DFT results

- tetragonal SrAl2GeO6 [P4/mmm], under an applied pressure of 2 GPa: LDA+SOC volume 10 Å³ per atom
- tetragonal NaYBi6 [P4/mmm]: DFT-LDA volume 29 Å³ per atom
- NbSn3S7Se [P3m1]: PBE+D3(BJ) ΔEf -0.4 eV/atom
- monoclinic ordered In0.75Sc0.25N [Pm], cell parameters taken from In3AlN4: DFT (PBEsol) Debye characteristic temperature from elastic data 354.4 K